Compound, Space group, Case, Method, Remark, Result
Cs3K2LiBi2, "R-3m, no. 166", -, mBEEF, doubtful, hole mass (harmonic mean over directions) 1.704 m_e
ordered PbS0.25Se0.75, "C2/m, no. 12", -, SCAN, doubtful, hole mass (harmonic mean over directions) 0.135 m_e
Zn4Si3GeO12, "P-1, no. 2", -, DFT (PBEsol), -, hole mass (harmonic mean over directions) 2.194 m_e; shear modulus (Hill average) 134.6 GPa; Young's modulus (Hill average) 342.5 GPa; highest zone-centre vibration of the computed cell 793.1 cm⁻¹; energy of mixing from ZnGeO3 and ZnSiO3 in the Pnma structure 5.565 meV/atom; Poisson's ratio (Hill average) 0.272
Cu2HfSe3, "P2_1/m, no. 11", -, r2SCAN+D3(BJ), doubtful, hole mass (harmonic mean over directions) 0.780 m_e
CsKNa2Mg4Bi4, "I4mm, no. 107", -, TASK, doubtful, hole mass (harmonic mean over directions) 0.547 m_e
Sb4TeSe3Br4, "P3m1, no. 156", -, r2SCAN+D3(BJ), -, hole mass (harmonic mean over directions) 0.856 m_e; shear modulus (Hill average) 11.30 GPa; Young's modulus (Hill average) 28.77 GPa; elastic constant C11 50.46 GPa; elastic constant C12 16.21 GPa; elastic constant C13 11.06 GPa
CoSb2O3Br2, "P-1, no. 2", "nanosheet, 2 layers", r2SCAN+rVV10, not the ground state, hole mass (harmonic mean over directions) 1.434 m_e; largest spin moment on one atom 2.546 μB
YInI6, "C2, no. 5", -, r2SCAN+D3(BJ), -, hole mass (harmonic mean over directions) 1.108 m_e